| formula | theory | remark | result |
|---|---|---|---|
| one Si atom on free-standing pristine monolayer h-BN | transition-state theory on RPBE-D3(0) on r²SCAN+rVV10 geometries | not checked against measurements; bonds of the sheet break open; the atom probably desorbs more easily than it passes; assumes that the spin changes freely; rough, by a factor of ten or more; no tunnelling | log10 of the rate of crossing the barrier through the sheet in s⁻¹ (from where it lands, 25 °C) -72.5; log10 of the rate of crossing the barrier through the sheet in s⁻¹ (from where it lands, 400 °C) -25.8 |
| isolated H atom on unsupported graphene containing an SW(55-77) defect | transition-state theory on rev-vdW-DF2 on r²SCAN+rVV10 geometries | not checked against measurements; bonds of the sheet break open; the atom probably desorbs more easily than it passes; rough, by a factor of ten or more; no tunnelling | log10 of the rate of crossing the barrier through the sheet in s⁻¹ (from where it lands, 25 °C) -39.1; log10 of the rate of crossing the barrier through the sheet in s⁻¹ (from where it lands, 400 °C) -9.9 |
| one H atom on a free-standing trigonal-prismatic (1H) WSe₂ monolayer with one missing Se in each face at the closest possible spacing | transition-state theory on rev-vdW-DF2 on r²SCAN+rVV10 geometries | not checked against measurements; only between two bound sites, not for getting free; rough, by a factor of ten or more; no tunnelling | log10 of the rate of crossing the barrier through the sheet in s⁻¹ (from where it lands, 25 °C) 3.7; log10 of the rate of crossing the barrier through the sheet in s⁻¹ (from where it lands, 400 °C) 9.0 |
| one Si atom on free-standing graphene with a 21.8° tilt boundary of pentagons and heptagons | transition-state theory on r²SCAN+rVV10 | not checked against measurements; bonds of the sheet break open; a lower site may be missing; the atom probably desorbs more easily than it passes; rough, by a factor of ten or more; no tunnelling | log10 of the rate of crossing the barrier through the sheet in s⁻¹ (from where it lands, 25 °C) -56.2; log10 of the prefactor for crossing the barrier through the sheet in s⁻¹ (from where it lands, 25 °C) 11.8; log10 of the rate of crossing the barrier through the sheet in s⁻¹ (from where it lands, 400 °C) -18.2; log10 of the prefactor for crossing the barrier through the sheet in s⁻¹ (from where it lands, 400 °C) 11.9 |
| one He atom on free-standing graphene with a four-atom hole (one C and its three neighbours) | transition-state theory on RPBE-D3(0) on r²SCAN+rVV10 geometries | not checked against measurements; rough, by a factor of ten or more; no tunnelling | log10 of the rate of crossing the barrier through the sheet in s⁻¹ (per opening, from the gas at 1 bar, 25 °C) -6.6; log10 of the rate of crossing the barrier through the sheet in s⁻¹ (per opening, from the gas at 1 bar, 400 °C) 0.9 |
| one Ne atom on free-standing graphene with a four-atom hole (one C and its three neighbours) | transition-state theory on r²SCAN+rVV10 | not checked against measurements; rough, by a factor of ten or more; no tunnelling | log10 of the rate of crossing the barrier through the sheet in s⁻¹ (per opening, from the gas at 1 bar, 25 °C) -18.0; log10 of the prefactor for crossing the barrier through the sheet in s⁻¹ (per opening, from the gas at 1 bar, 25 °C) 5.5; log10 of the rate of crossing the barrier through the sheet in s⁻¹ (per opening, from the gas at 1 bar, 400 °C) -4.6; log10 of the prefactor for crossing the barrier through the sheet in s⁻¹ (per opening, from the gas at 1 bar, 400 °C) 5.8 |
| one Br guest atom on suspended monolayer graphene with a V2 vacancy in which the 4 rim carbons are replaced by N | transition-state theory on rev-vdW-DF2 on r²SCAN+rVV10 geometries | not checked against measurements; the atom probably desorbs more easily than it passes; rough, by a factor of ten or more; no tunnelling | log10 of the rate of crossing the barrier through the sheet in s⁻¹ (from where it lands, 25 °C) -40.5; log10 of the rate of crossing the barrier through the sheet in s⁻¹ (from where it lands, 400 °C) -11.8 |